We ran DFT (r2SCAN) on P at the C position complexed with a vacancy on the Si sublattice in 4H-carborundum (Si_h–C_k site pair, total magnetization 1 μ_B (q = 0) and 0 μ_B (q = -1)) (remark: the same atoms are lower as another defect; the spin is unsure; it has rearranged away from the named sites; this method missed its lab check) and found that its acceptor level (0/1-) above Ev is 2.58 eV and its acceptor level (0/1-) below Ec is 0.03 eV.
We ran r²SCAN with HSE06 band edges on an Ar interstitial in carbon (space group Fd-3m, cubic) (remark: the carriers may be the host's own; a lower state may be missing; an unsure finite-size correction; the host's gap may be too narrow) and found that its double donor level (2+/1+) above Ev is 0.82 eV and its double donor level (2+/1+) below Ec is 4.47 eV.
We ran hybrid DFT (HSE06) on Hg at the Ga position in gallium mononitride (net spin moment: 1 μB for charge 0, 0 μB for charge -1) and found that its acceptor level (0/1-) above Ev is 0.70 eV and its acceptor level (0/1-) below Ec is 2.51 eV. Experiment gives GaN (wurtzite, P63mc) a defect level above the valence band of 0.41 eV (for Hg, acceptor, Ga site) and a defect level above the valence band of 0.8 eV (for Hg, acceptor, Ga site).
We ran hybrid DFT (HSE06) on a vacancy of O next to a vacancy of O in HfO2 (space group Pca21) (in its lowest form at each charge) (remark: the pair may not be bound; its two charges lie on unlike sites or axes; not checked against measurements) and found that its transition level (4+/2+) above Ev is 3.69 eV.
When C at the Zr position in ordered Hf0.5Zr0.5O2 (space group P-1, triclinic) (alloy with an ordered atomic arrangement) is calculated with r²SCAN with HSE06 band edges + a polaron self-interaction correction (remark: the host's gap may be too narrow; the carriers probably lie mostly on the host's atoms), the donor level (1+/0) above Ev is 0.95 eV and the donor level (1+/0) below Ec is 4.43 eV.
We ran DD-RSH-CAM on Y at the Ti position in tetragonal lead(II) titanate (remark: not converged with the cell's size; this method missed its lab check) and found that its acceptor level (0/1-) above Ev is 0.45 eV and its acceptor level (0/1-) below Ec is 3.43 eV.
When Sb on B's site beside a vacancy of N in free-standing monolayer h-BN is calculated with r²SCAN+rVV10 (remark: such values missed their lab check), the donor level (1+/0) above Ev is 1.07 eV, the ε(+1/0) − E_vac is -4.98 eV, the acceptor level (0/1-) above Ev is 3.21 eV and the ε(0/-1) − E_vac is -2.83 eV.
We ran HISS on a vacancy on the As sublattice in gallium monoarsenide (net spin moment: 0 μB for charge +1, 1 μB for charge 0) (remark: one charge is never the lowest (negative U); this method missed its lab check) and found that its donor level (1+/0) above Ev is 1.15 eV and its donor level (1+/0) below Ec is 0.56 eV.
We ran rev-vdW-DF2 on isolated fluorine adatom on an unsupported 2H-MoTe2 monolayer (remark: such values missed their lab check) and found that its donor level (1+/0) above Ev is 0.20 eV, its donor level (1+/0) below Ec is 0.91 eV, its ε(+1/0) − E_vac is -4.88 eV, its acceptor level (0/1-) above Ev is 0.36 eV, its acceptor level (0/1-) below Ec is 0.75 eV and its ε(0/-1) − E_vac is -4.72 eV.
When Zn at the W position in tungstenite (tungsten(IV) sulfide) (space group P63/mmc, hexagonal) is calculated with hybrid DFT (HSE06) (remark: a lower state may be missing), the acceptor level (0/1-) above Ev is 0.24 eV, the acceptor level (0/1-) below Ec is 1.35 eV, the double acceptor level (1-/2-) above Ev is 1.09 eV and the double acceptor level (1-/2-) below Ec is 0.50 eV.
When Bi at the Si position in α-trisilicon tetranitride (6c Wyckoff site, 4 N neighbors, mean distance 1.74 Å) is calculated with G₀W₀@r²SCAN + r²SCAN relaxation energies (remark: spin-orbit coupling matters here, and is left out; a charge may not be stable; an unsure finite-size correction; the carriers may be the host's own; the host's gap may be too narrow; not converged with the cell's size; not checked against measurements), the transition level (3-/4-) above Ev is 6.50 eV and the transition level (4-/5-) above Ev is 6.39 eV.
We ran r²SCAN with HSE06 band edges on a B interstitial in sinoite (disilicon dinitride oxide) (remark: a lower state may be missing; the host's gap may be too narrow) and found that its double acceptor level (1-/2-) above Ev is 5.43 eV and its double acceptor level (1-/2-) below Ec is 1.18 eV.